Computed values

- Y2TaNbO8 in I-4, 1 + 1 superlattice: PBEsol volume 12 Å³ per atom